| formula | symmetry | system | theory | remark | result |
|---|---|---|---|---|---|
| aqueous cleavage of the Si-B bond of SiF3-BH3⁻ (a cluster model of boron-doped silicon) by HF | - | 3 further explicit waters, etchant at 1 mol/L, associative path | r2SCAN-D4/SMD//B3LYP-D4 | this method missed its lab check; the change with temperature is unreliable | log10 of the Eyring rate per bond in s⁻¹ (80 °C, 1 mol/L of etchant) -4.5 |
| molybdenum disilicide | I4/mmm | (001) cleavage with As replacing Si atoms at the fracture plane, C11b structure, 2.44 As per nm² or 1 per 4 primitive cells of the plane, neutral cell, cut between atomic planes 1.33 Å apart, with Si outermost on both sides | r²SCAN | not checked against measurements | change in the relaxed work of separation per As atom (its segregation energy from the crystal to the new surface, negative if it embrittles) -1.65 eV; relative change in the relaxed work of separation (from the pure crystal's) -13.1 %; relaxed work of separation (both faces together) 4.28 J/m² |
| gas-phase oxidative addition Ru(CH3)Cp(CO) + CH4 → RuH(CH3)2Cp(CO) | - | - | ωB97M-V//ωB97X-D3(BJ) | this method missed its lab check on activation energies; one step's saddle wasn't found in DFT | transition-state enthalpy at 298 K (relative to the separated reactants, singlet path, step 2 of 2) 12.6 kJ/mol |
| bare CoSi₂(111) slab whose topmost trilayer is Si–Co–Si | - | Ga atom (in Cl2Ga; bonded to 2 Cl, and to Co and Si of the surface) of reacted GaCl3 (split into Cl2Ga (on Co and Si) and Cl (on Co and Si)), coverage 0.91 per nm² | r2SCAN ΔSCF on r2SCAN+rVV10 geometries | its lab check passed, but had no case like this; its calibration, in a metal, may not carry over; other products may be lower | core-level Ga 2p3/2 binding energy (from the Fermi level, calibrated to one measured line) 1117.29 eV |
| single H trapped at an O vacancy in amorphous In–Sn–O with an In:Sn cation ratio of 9:1 | - | Fermi level at the conduction band minimum, against ½O2 and ½H2 | DD-PBE0 | a learned potential made the glass; not checked against measurements; some of its traps are shallow in r2SCAN, and may ionise in a larger cell | standard deviation over sites of the formation energy (charge +1) 0.51 eV |
| amorphous InGaZnO_x (In/Ga/Zn molar ratio 1/4/1) | - | Ga atom (bonded to 5 O at 1.84 to 2.11 Å), defect-free, quenched sample 6 | r2SCAN with semicore states | such values missed their lab check; a learned potential made the glass | quadrupole coupling C_Q of ⁷¹Ga 20.5 MHz |
| diamond(100)-(2×1), with one H on each dimer atom, after replacing 4.0 H per nm² by Cl | - | removal of one surface atom as CCl2(g), 1.01 nm² cell | HSE06//r2SCAN+rVV10 | not checked against measurements; an upper bound | removal energy (at the easiest site found, with any ligands taken from the surface) 9.57 eV |
| β-Si3N4(0001) with 6.0 NH2 and 6.0 NH per nm² | - | band of the antisymmetric N-H stretch of weakly hydrogen-bonded NH2 bonded to Hf and Si (the higher in wavenumber of 2 such; one mode per cell) at the reacting site after the step N-H* + N-Hf(NH2)3* → (N)2Hf(NH2)2* + NH3 (earlier: HfCl4 binds at N-H and loses Cl as HCl, then NH3 replaces the grafted group's Cl with NH2, releasing HCl (three times)), 1.5 nm² cell | r2SCAN+rVV10 | such values missed their lab check in r2SCAN+rVV10; the product may have lower forms; rough for a hydrogen-bonded group | anharmonic wavenumber (Morse estimate) 3396 cm-1 |